Computed values

crystal, system, theory, remark, core-level C 1s binding-energy shift (relative to C bonded to 3 C and Sr in gaseous Sr(C5Me5)2) [eV], initial-state part of the C 1s shift (relative to C bonded to 3 C and Sr in gaseous Sr(C5Me5)2) [eV], final-state (screening) part of the C 1s shift (relative to C bonded to 3 C and Sr in gaseous Sr(C5Me5)2) [eV]
"silanol-terminated SiO₂ (α-cristobalite, (101) face) with 4.9 single ≡Si–OH sites per nm²", "C atom (in C10H15Sr; bonded to 3 C and Sr; one of 5 alike) of reacted Sr(C5Me5)2 (split into C10H15Sr (on O) and C10H16 (with H from the slab, with no bond to the surface)), adsorbate coverage of 0.61 per nm²", r2SCAN ΔSCF on r2SCAN+rVV10 geometries, not checked against measurements; other products may be lower, -0.26, 0.21, -0.47